Calculated properties

initially clean amorphous HfO2 in which O is replaced by 2 Cl, 5.0 per square nanometre, recoil ejection of HfCl4 from the surface, HfCl4 (bridging ligands included) given a 2.581 eV kick normal to and out of the surface, 1 Hf-O, 1 Hf-Cl and 1 Cl-Hf bonds to the surface, Hf lying 1.94 Å below the top atom, 1.19 nm² lateral cell, 0 K, one MD run / r²SCAN molecular dynamics (remark: may be off, as the trajectory didn't conserve energy well; a learned potential made the glass) / magnetic moment within the HfCl4's atomic spheres (at 44.04 fs) 0.00 μB / magnetic moment within the HfCl4's atomic spheres (at 104.04 fs) 0.00 μB / magnetic moment within the HfCl4's atomic spheres (at 170.04 fs) 0.00 μB / magnetic moment within the HfCl4's atomic spheres (at 254.04 fs) 0.00 μB / magnetic moment within the HfCl4's atomic spheres (at 353.03 fs) 0.00 μB / magnetic moment within the HfCl4's atomic spheres (at 458.03 fs) 0.00 μB